Calculated properties

## TiBi [P6<sub>3</sub>/mmc, no. 194], started as P63/mmc
LDA results
remark: doubtful: it includes the strain energy of another functional's geometry
total energy with respect to the CsCl structure type: -98.51 meV atom⁻¹